transition-state theory on HSE06-D3(BJ)//r2SCAN+rVV10 run on methylated amorphous SiO2 (a model of SiOCH), with 2.8 Si-CH3 and 1.4 OH per nm², (dimethylamino)trimethylsilane adsorbed, 1.45 nm² cell, gas at 10 Pa (remark: not checked against measurements; one patch of a glass that a learned potential made; the slab may have a lower form) finished: log10 of the equilibrium fractional coverage by the intact molecule, ignoring reactions (250 °C) = -6.3
PBE0-D3(BJ) on r2SCAN+rVV10 geometries run on amorphous hydrogenated silicon carbonitride (a-SiCN:H) containing 39 at.% hydrogen (Si₃₆N₂₂C₂₈H₅₄ model), reaction Si-CH3 + H2 → Si-H + CH4 of one molecule with one Si-CH3 bond, at one 1.86 Å bond picked for a low transition state, with the attacked Si bonded to 3 N and 1 C, and the leaving C to 3 H and 1 Si at angles of 109°, 112° and 113° to the bond (remark: barely checked against measurements; the glass is a bond-switching model; other bonds change too; probably about 0.2 eV too low, to judge by coupled cluster on molecules) finished: transition-state energy (relative to the free gas and the empty glass) = 2.57 eV, activation barrier (from the molecule's lowest state beside the bond) = 2.69 eV
HISS run on water molecule taken up intact or as two OH groups by a loosely packed amorphous InGaZnO₄ network of density 5.24 g/cm³, at a site beside a void where it rests at charge 0 as two hydroxyls, with O bonded to Zn at 2.04 Å, In at 2.21 Å, Zn at 2.27 Å, and O bonded to Zn at 1.98 Å, In at 2.15 Å, Fermi level at the conduction band minimum, against water vapour (remark: a learned potential made the glass; not checked against measurements, and a related check on crystals missed; without dispersion; one site in one model) finished: formation energy (charge 0) = -1.36 eV
r2SCAN ΔSCF on r2SCAN+rVV10 geometries run on pristine TiN (100) facet, N atom (bonded to 2 C and Zr, and to Ti of the surface; N-C 1.46 to 1.47 Å, N-Zr 2.33 Å, N-surface Ti 2.26 Å; one of 2 alike) of intact adsorbed ZrCp(NMe2)3, coverage 0.86 per nm² (remark: its lab check passed, but had no case like this; the hole is probably overscreened in this small cell) finished: core-level N 1s binding energy (from the Fermi level, calibrated to one measured line) = 399.02 eV, core-level N 1s binding-energy shift (relative to the substrate's own line) = 1.80 eV, final-state (screening) part of the N 1s shift (relative to the substrate's own line) = 1.05 eV
rev-vdW-DF2 run on reaction Ni(Me-amd)* + O* → Ni(CH3NC(CH3)NCH2)* + OH* on Ni(111), Me-amd: N,N'-dimethylacetamidinate finished: C-H distance in the transition state (breaking bond) = 1.55 Å, H-O distance in the transition state (forming bond) = 1.12 Å, magnitude of the transition state's imaginary frequency (rigid slab) = 1015 cm-1, net Bader charge on the adsorbate in the transition state = -0.84 e, zero-point correction to the forward barrier = -0.18 eV
rev-vdW-DF2 on r2SCAN+rVV10 geometries run on non-crystalline Si₂N₂O, reaction Si-N + NH3 → Si-NH2 + H-N of one molecule with one Si-N bond, at one 1.76 Å bond picked for a low transition state, with the attacked Si bonded to 2 O and 2 N, and the leaving N to 3 Si at angles of 116° and 130° to the bond (remark: the same calculation in r2SCAN+rVV10 missed its lab check on reaction energies; a learned potential made the glass) finished: reaction energy (from the free gas and the empty glass, negative if favourable) = -0.40 eV
r²SCAN run on amorphous mixed oxide of indium, gallium and zinc in the atomic proportions 2:3:1, Zn atom (bonded to 4 O at 1.91 to 2.07 Å), defect-free, quenched sample 1 (remark: such values missed their lab check; a learned potential made the glass) finished: quadrupole coupling C_Q of ⁶⁷Zn = -26.3 MHz, field-gradient asymmetry η = 0.21
r2SCAN on r2SCAN+rVV10 geometries run on amorphous SrTiO3, reaction Ti-O + H2O → Ti-OH + H-O of one molecule with one Ti-O bond, at one 1.76 Å bond picked for a low transition state, with the attacked Ti bonded to 5 O, and the leaving O to 1 Ti and 2 Sr at angles of 96° and 141° to the bond (remark: not checked against measurements; a learned potential made the glass; other bonds change too; the search is unsure in glasses with a metal) finished: energy of the molecule beside the bond before it reacts (relative to the free gas and the empty glass) = -0.39 eV
rev-vdW-DF2 run on solid Ir(C5Me5)(allyl)(C2F5) (C2F5 has SMILES F[C-](F)C(F)(F)F), molecular crystal, space group P-1, 4 formula units per primitive cell finished: mean Ir-C bond length = 2.201 Å, shortest intermolecular F-H contact = 2.37 Å, shortest intermolecular H-H contact = 2.14 Å, shortest intermolecular C-H contact = 2.75 Å
r2SCAN-D4/SMD//B3LYP-D4 with no outer waters run on aqueous conversion of [La(H2PO4)(H2O)8]²⁺ (tricapped trigonal prismatic, singlet, ligand bound by 1 phosphoryl O, protonated at phosphoryl O ×2) to [La(H2PO4)(H2O)8]²⁺ (tricapped trigonal prismatic, singlet, ligand bound by 1 phosphoryl OH, protonated at coordinated phosphoryl O and phosphoryl O), ligand, in any protonation state: phosphate (remark: not checked against measurements) finished: standard Gibbs energy change at 25 °C = 13.4 kJ/mol
rev-vdW-DF2 run on PtSi(011) (axes b < a < c), Si-terminated, with an atomic F adlayer, 1.58 nm² cell (remark: the surface itself rearranges; lies above a mixture of thinner and denser layers in rev-vdW-DF2; may be far too high, as forms that rebuild the surface were set aside) finished: work function (7.6 per nm²) = 6.51 eV, mean Bader charge per adsorbate (7.6 per nm²) = -0.84 e
PBE0-D3(BJ)//ωB97X-D3(BJ) run on the gas-phase dissociative electron attachment e⁻ + VOBr2 → VBr2⁻ + O (remark: not checked against measurements) finished: thermochemical threshold energy at 0 K = 3.68 eV
r²SCAN run on wurtzite gallium nitride, point defect Nᵢ, net spin 1 μB at charge +2 and 2 μB at charge +1 (remark: one charge would lose its carrier to a band; from an extrapolated curve; such barriers missed their lab check, and real ones can be far lower) finished: Marcus capture barrier (electron capture at charge +2) = 1.00 eV, Marcus capture barrier (hole capture at charge +1) = 0.28 eV
PBE0-D3(BJ)//ωB97X-D3(BJ) run on oxidative addition reaction Co(CO)₃ + SiH₂Cl₂ → Co(SiH₂Cl)Cl(CO)₃ in the gas phase (remark: the same calculation in ωB97M-V missed its lab check on activation energies) finished: activation enthalpy at 298 K (from separated reactants, doublet path) = -0.8 kJ/mol
PBEsol (partly with r2SCAN force constants) + T-matrix and Boltzmann transport run on diamond cubic silicon [Fd3̄m], point defect Ru_Si, neutral, 1e20 defects/cm³ (remark: the same calculation in r2SCAN missed its lab check; from a small supercell, whose images affect the defect strongly) finished: mean phonon-defect scattering rate from the force-constant change alone (1 THz) = 0.035 ns⁻¹, mean phonon-defect scattering rate from the force-constant change alone (1.5 THz) = 0.19 ns⁻¹, mean phonon-defect scattering rate from the force-constant change alone (2 THz) = 0.71 ns⁻¹, mean phonon-defect scattering rate from the force-constant change alone (3 THz) = 37 ns⁻¹, mean phonon-defect scattering rate from the force-constant change alone (4 THz) = 88 ns⁻¹, mean phonon-defect scattering rate from the force-constant change alone (6 THz) = 71 ns⁻¹
PBE0-D3(BJ)/SMD//B3LYP-D4 run on the aqueous cleavage of the Si-O bond of Si(OH)2F-OSiH3 (a cluster model of SiO2) by two HF, 3 further explicit waters, etchant at 1 mol/L, its parts already together, associative path (remark: this method missed its lab check; the change with temperature is unreliable) finished: log10 of the Eyring rate per bond in s⁻¹ (80 °C, 1 mol/L of preassociated etchant) = 4.0